Simulation summary

Calculations on Ti_In in KInTe2 in I4/mcm (1 in 8) with LDA yield a net spin magnetization integrated over the cell of 0.927 μB and a maximum atom-resolved spin moment of 0.863 μB. With LAK, we obtain for N_O (next to 1 Ga and 2 Sc) in ScGaO3 in C2/m (16.7% N) a net spin magnetization integrated over the cell of 1 μB and a maximum atom-resolved spin moment of 0.587 μB. With PBE, we obtain for Sb_Ge in Bi2GeO5 in Cmc21 (1 in 4) a net spin magnetization integrated over the cell of 1 μB and a maximum atom-resolved spin moment of 0.485 μB. With PBE+D3(BJ), we obtain for Ga_Si (site 2 of 5) in Si5GeN8 in Cc (1 in 10) (remark: doubtful: the moment doesn't fit the electron count, so bands are partly filled on this k-mesh) a net spin magnetization integrated over the cell of 0.500 μB and a maximum atom-resolved spin moment of 0.251 μB. With PBEsol, we obtain for a neutral Fe-on-Co antisite in B2 CoFe in Pm-3m (32-atom cell) a net spin magnetization integrated over the cell of 71.54 μB and a maximum atom-resolved spin moment of 2.703 μB. With HSE06, we obtain for As_S (site 1 of 3) in HfZrS3Se in P3m1 (1 in 12) (remark: doubtful) a net spin magnetization integrated over the cell of 0.500 μB and a maximum atom-resolved spin moment of 0.148 μB. With r2SCAN+D3(BJ), we obtain for Sb_Zr in HfZrO4 in C2/m (25% Sb) a net spin magnetization integrated over the cell of 1 μB and a maximum atom-resolved spin moment of 0.159 μB. With LDA, we obtain for In_Pb in matlockite PbFCl (under -1.5% of biaxial strain in the (001) plane, 25% In) (remark: doubtful: it relaxed to a cell whose proportions differ from the given one's by over 8%) a net spin magnetization integrated over the cell of 0.000 μB and a maximum atom-resolved spin moment of 0.000 μB. With PBEsol, we obtain for neutral Va_Cd (site 4 of 6) in Cd3SSe2 in Cm (36-atom cell) (remark: doubtful) a net spin magnetization integrated over the cell of 0.341 μB and a maximum atom-resolved spin moment of 0.054 μB. With PBE, we obtain for a neutral N vacancy (next to 1 P) in TiPN3 in Amm2 (30-atom cell) (remark: doubtful) a net spin magnetization integrated over the cell of 0.324 μB and a maximum atom-resolved spin moment of 0.075 μB. Calculations on neutral Va_Sr (site 3 of 3) in Sr5CdO6 in Pmmm (24-atom cell) with PBEsol yield a net spin magnetization integrated over the cell of 1.996 μB and a maximum atom-resolved spin moment of 0.218 μB. Calculations on Pb_In in InGaAl2P4 in P-42m (1 in 4) with PBE+D3 yield a net spin magnetization integrated over the cell of 0.909 μB and a maximum atom-resolved spin moment of 0.095 μB.